DFT results

1. Na3YBr6 (P21/c): diffusion Monte Carlo on cohesion (with LDA's fixed nodes) cohesive energy E_coh from diffusion quantum Monte Carlo 3.59 eV atom⁻¹
2. Ruddlesden–Popper Sr3V2O7: HSE formation energy per atom -2.90 eV atom⁻¹